compound, space group, case, method, cell volume per atom [Å^3/atom]
KAg₂SbSe₄, I-42m, biaxially strained by +1% in the (100) plane, HSE06, 29.9
Li₅NbO₅, C2/m, -, PET-OMAD-S+D3(BJ) (machine-learned potential), 9.3
ordered KGa₀.₅Al₀.₅O₂, P2/m, -, HSE06, 11.6
HgZn4S5, I-4m2, -, PBEsol, 20.3